Computed values

When Ba-alloyed SrZrO3 perovskite with 2 Ba on the Sr sublattice per 8 formula units (a single unstressed quasi-random cell) is calculated with GGA-PBEsol (remark: not checked against measurements), the energy with respect to 0.75 SrZrO3 + 0.25 BaZrO3 in their perovskite phases is 38.6 meV per formula unit.